DFT results

Sn₂AuPd in #164 by DFT (PBEsol) -> near-Fermi-level density of states (DOS, window half-width ≈ 0.2 eV) 0.337 states/eV per atom, mean Fermi velocity ⟨vF⟩ 9.895 10⁵ m/s
VN (110) surface in #216, 13.8 Å thick by r2SCAN+rVV10 -> near-Fermi-level density of states (DOS, window half-width ≈ 0.2 eV) 0.763 states/eV per atom
Pd (001) surface in #225, 7.8 Å thick by PW91 -> near-Fermi-level density of states (DOS, window half-width ≈ 0.2 eV) 2.095 states/eV per atom
Zn₂NiPt in #47 by vdW-DF-cx -> near-Fermi-level density of states (DOS, window half-width ≈ 0.2 eV) 0.252 states/eV per atom
BiIn (100) surface in #129, 12.2 Å thick by WC (remark: doubtful) -> near-Fermi-level density of states (DOS, window half-width ≈ 0.2 eV) 0.484 states/eV per atom
NbTaC₂ (10-10) surface in #164, 8.1 Å thick by DFT (PBEsol) -> near-Fermi-level density of states (DOS, window half-width ≈ 0.2 eV) 0.390 states/eV per atom
BeAu (001) surface in #198, 9.3 Å thick by DFT-LDA -> near-Fermi-level density of states (DOS, window half-width ≈ 0.2 eV) 0.263 states/eV per atom
PdPtGe₂ in #31 by DFT (PBEsol) -> near-Fermi-level density of states (DOS, window half-width ≈ 0.2 eV) 0.278 states/eV per atom
RuO2 in Pa-3, (001) surface, 9.6 Å film by DFT (PBEsol) -> near-Fermi-level density of states (DOS, window half-width ≈ 0.2 eV) 0.468 states/eV per atom
Al₄La (100) surface in #139, 8.7 Å thick by DFT (PBE) (remark: doubtful) -> near-Fermi-level density of states (DOS, window half-width ≈ 0.2 eV) 0.441 states/eV per atom
Mn₂SbPSe₆ in #146 by r2SCAN+rVV10 -> near-Fermi-level density of states (DOS, window half-width ≈ 0.2 eV) 0.290 states/eV per atom, spin polarisation near the Fermi level 97.96 %, largest single-site spin moment (m_max) 4.050 μB
1T-TiSe₂, free-standing 2D crystal, 3-layer stack by DFT (PBEsol) -> near-Fermi-level density of states (DOS, window half-width ≈ 0.2 eV) 0.303 states/eV per atom
W₄Ti in #166 by DFT (PBE) -> near-Fermi-level density of states (DOS, window half-width ≈ 0.2 eV) 0.458 states/eV per atom
NiCoGeSi (010) surface in #26, 5.8 Å thick by RPBE -> near-Fermi-level density of states (DOS, window half-width ≈ 0.2 eV) 0.496 states/eV per atom
tetragonal FeS, free-standing 2D crystal, 3-layer stack by PBE+rVV10L (remark: doubtful) -> near-Fermi-level density of states (DOS, window half-width ≈ 0.2 eV) 0.531 states/eV per atom
InAgNi (11-20) surface in #156, 4.4 Å thick by r2SCAN meta-GGA -> near-Fermi-level density of states (DOS, window half-width ≈ 0.2 eV) 0.607 states/eV per atom